DFT results

DFT-LDA predicts that CoReSe4 in Cmmm has a formation energy of 0.03 eV/atom.
r2SCAN meta-GGA gives SnHgZn2S4 in I-42m a formation energy of -0.51 eV/atom.
r2SCAN+rVV10 gives tetragonal Zr2Sr2N5 in #123 a formation energy of -1.07 eV/atom.
r2SCAN meta-GGA predicts that monoclinic TiHf2O in #9 has a formation energy of -1.45 eV/atom.